Computed values

| formula | space group | case | functional | remark | result |
|---|---|---|---|---|---|
| BiSbAlS4Br | Cm | -2.4% biaxial strain in the (001) plane | r²SCAN+D3(BJ) | without LO-TO splitting | highest optical phonon frequency at Γ 359 1/cm |
| SnGe | P-6m2 | -0.75% uniaxial strain along [0001] | GFN1-xTB (tight binding) | - | volume 28.3 Å3/atom |
| Co5Ti | Amm2 | - | BLYP | - | magnetization M 0.81 Bohr magnetons per atom |
| YAgSe2 | C2/m | - | PET-OMAD-S (machine-learned potential) | - | ΘD (elastic) 205.0 K |